Ca7 Nb8 O24 (Pm) / DFT (r2SCAN) / crystal density 4.83 g/cm^3 / cohesion energy 6.53 eV atom⁻¹ / total density of states (TDOS) at E$_F$ 0.291 per eV per atom